DFT results

DFT (r2SCAN) run on CdP3 (Pmmn) finished: CIE L* = 61, CIE a* = 9, yellowness (b*) = -6, chroma in the CIE L*a*b* colour space = 11
DFT (r2SCAN) run on CoNi2 (Immm) finished: CIE L* = 84, CIE a* = 2, yellowness (b*) = -2, chroma in the CIE L*a*b* colour space = 2
DFT (r2SCAN) run on YFe4In (F-43m) finished: CIE L* = 79, CIE a* = -2, yellowness (b*) = 7, chroma in the CIE L*a*b* colour space = 7
DFT (r2SCAN) run on Sc2SnO2 (I4/mmm) finished: CIE L* = 67, CIE a* = 0.00, yellowness (b*) = 5, chroma in the CIE L*a*b* colour space = 5
DFT (r2SCAN) run on MgPd4 (#87) finished: CIE L* = 82, CIE a* = 1, yellowness (b*) = 5, chroma in the CIE L*a*b* colour space = 5
DFT (r2SCAN) run on HfNbB4 (P6/mmm) finished: CIE L* = 78, CIE a* = 5, yellowness (b*) = 11, chroma in the CIE L*a*b* colour space = 12
DFT (r2SCAN) run on La2NiAu (P21/m) finished: CIE L* = 78, CIE a* = 2, yellowness (b*) = 1, chroma in the CIE L*a*b* colour space = 2
DFT (r2SCAN) run on Ag2GaZn (#123) finished: CIE L* = 89, CIE a* = 2, yellowness (b*) = -1, chroma in the CIE L*a*b* colour space = 2
DFT (r2SCAN) run on CoLa2Ru2 (#71) finished: CIE L* = 79, CIE a* = 1, yellowness (b*) = -1, chroma in the CIE L*a*b* colour space = 2
DFT (r2SCAN) run on AgRhSc2 (#123) finished: CIE L* = 67, CIE a* = 10, yellowness (b*) = 1, chroma in the CIE L*a*b* colour space = 10
DFT (r2SCAN) run on Tm2Ru3Ge5 (Ibam) finished: CIE L* = 72, CIE a* = -2, yellowness (b*) = -1, chroma in the CIE L*a*b* colour space = 2
DFT (r2SCAN) run on GaInSc2 (#123) finished: CIE L* = 76, CIE a* = -1, yellowness (b*) = -1, chroma in the CIE L*a*b* colour space = 1
DFT (r2SCAN) run on Ca3MgZn4 (#123) finished: CIE L* = 83, CIE a* = 5, yellowness (b*) = -2, chroma in the CIE L*a*b* colour space = 5
DFT (r2SCAN) run on Ag2AuBa (#166) finished: CIE L* = 79, CIE a* = 1, yellowness (b*) = 7, chroma in the CIE L*a*b* colour space = 7
DFT (r2SCAN) run on Ga3Mn4V (#123) finished: CIE L* = 77, CIE a* = 3, yellowness (b*) = 2, chroma in the CIE L*a*b* colour space = 4
DFT (r2SCAN) run on NNi2W3 (#213) finished: CIE L* = 81, CIE a* = -1, yellowness (b*) = 2, chroma in the CIE L*a*b* colour space = 2
DFT (r2SCAN) run on AgErSn (#186) finished: CIE L* = 80, CIE a* = -1, yellowness (b*) = 8, chroma in the CIE L*a*b* colour space = 8
DFT (r2SCAN) run on MgPdSn (#216) finished: CIE L* = 93, CIE a* = -14, yellowness (b*) = 56, chroma in the CIE L*a*b* colour space = 58
DFT (r2SCAN) run on NpRu2 (#227) finished: CIE L* = 85, CIE a* = 1, yellowness (b*) = 3, chroma in the CIE L*a*b* colour space = 3
DFT (r2SCAN) run on Hf4NbTi3 (#25) finished: CIE L* = 82, CIE a* = 0.00, yellowness (b*) = 3, chroma in the CIE L*a*b* colour space = 3
DFT (r2SCAN) run on Ag7BiMg2Sn2 (#65) finished: CIE L* = 84, CIE a* = 1, yellowness (b*) = 2, chroma in the CIE L*a*b* colour space = 2
DFT (r2SCAN) run on Au3Mg4Sr2Zn (#115) finished: CIE L* = 90, CIE a* = -1, yellowness (b*) = 1, chroma in the CIE L*a*b* colour space = 1
DFT (r2SCAN) run on HfIr3Lu2 (#123) finished: CIE L* = 75, CIE a* = 6, yellowness (b*) = 13, chroma in the CIE L*a*b* colour space = 15
DFT (r2SCAN) run on CdNiTh (#63) finished: CIE L* = 82, CIE a* = -1, yellowness (b*) = 3, chroma in the CIE L*a*b* colour space = 3